Q: What does r2SCAN on HSE06 geometries give for a Co_Ti center in tetragonal O3SrTi (charge -1, spin 2, about C1 symmetry, nucleus: Ti with 6 O at 1.88 to 2.05 Å, 3.89 Å from the atom with the most spin) (remark: not checked against measurements; the ground state is unsure; some of the distortion may be the host's own)?
A: The quadrupole coupling eQVzz/h of ⁴⁷Ti is 4.92 MHz.

Task: estimate the HSE06 result for the Al_Zr-Ti_Hf complex in ordered Hf0.5Zr0.5O2 in Pc (polar orthorhombic phase, Hf and Zr in alternate (001) planes, charge -2, spin 1/2, about C1 symmetry, nucleus: Ti with 6 O at 2.02 to 2.20 Å, part of the defect and with the most spin) (remark: not checked against measurements).
Answer: quadrupole coupling eQVzz/h of ⁴⁷Ti 51.0 MHz and field-gradient asymmetry η 0.21